formula, symmetry, system, method, remark, substitution energy [eV]
TiWCoPt, "Pmmm, orthorhombic", "substitutional Ta on the Ti site, 1 in every 8 substituted", TM, doubtful: it includes the strain energy of another functional's geometry, 0.2
Pb3SnTe4, "R-3m, rhombohedral", "substitutional I on the Te site (next to 3 Pb and 3 Sn), 1 in every 16 substituted", DFT-PBEsol, -, 0.1
V2Ir3Al, "P4/mmm, tetragonal", "substitutional Cd on the Al site, 1 in every 4 substituted", rev-vdW-DF2, doubtful: it includes the strain energy of another functional's geometry, 2.9
Ta2As3P, "C2/m, monoclinic", "substitutional Pb on the As site (8-fold site), 1 in every 18 substituted", r2SCAN+SOC, doubtful: it includes the strain energy of another functional's geometry, 2.3
SiC (silicon carbide), "P3m1, trigonal", "substitutional Zn on the Si site (site 4 of 5), 1 in every 20 substituted", MACE-MPA-0 (machine-learned potential), -, 3.3
WAs2, C2/m, "Bi substituting for As (8-fold site), 1 in 24", DFT (r2SCAN), -, 1.7
MgCd2HgTe4, Amm2, "In substituting for Cd, 1 in 8", PET-OMat-S (machine-learned potential), -, 0.4
MgCN2 (magnesium cyanamide), "Pnma, orthorhombic", "substitutional S on the N site (site 2 of 2), 1 in every 16 substituted", optB88-vdW, doubtful: it includes the strain energy of another functional's geometry, 3.2
ZrTi2SnS8, "P3m1, trigonal", "substitutional As on the S site (site 2 of 8), 1 in every 24 substituted", HSE06+D3(BJ), doubtful: it includes the strain energy of another functional's geometry, 3.2
K2Na2SeTe, "P4mm, tetragonal", "substitutional Rb on the Na site, 1 in every 8 substituted", r2SCAN+D4+SOC, -, 0.8
Cd2SnBr6, "C2/m, monoclinic", "substitutional Hg on the Cd site, 1 in every 8 substituted", r2SCAN+D3(BJ), -, 1.6
Mg2Zn5S7, "R3m, rhombohedral", "substitutional Cd on the Zn site (site 5 of 5), 1 in every 15 substituted", PBEsol+D3(BJ), doubtful: it includes the strain energy of another functional's geometry, 0.3
RuB2 (ruthenium diboride), "Pmmn, orthorhombic", "substitutional Lu on the Ru site, 1 in every 8 substituted", DFT-PBEsol, -, 1.8
GeBi4Te7, "P-3m1, trigonal", "substitutional Cd on the Bi site (site 2 of 2), 1 in every 12 substituted", DFT (r2SCAN), doubtful: it includes the strain energy of another functional's geometry, 0.4
Mg2PN3, Cmc21, "Nb substituting for Mg, 1 in 12", hybrid DFT (HSE06), -, 3.5
Ca4PdAg, "P4/mcc, tetragonal", "substitutional Ni on the Pd site, 1 in every 4 substituted", hybrid DFT (HSE06), -, 1.7